First-principles data

HfZrTi2N4 (space group Cmmm) by PET-OMat-S (machine-learned potential) → bulk modulus 261 GPa